HfTl2F6 (Fm-3m) by HSE06 -> calculated minimum vertical gap between the valence and conduction bands 6.03 eV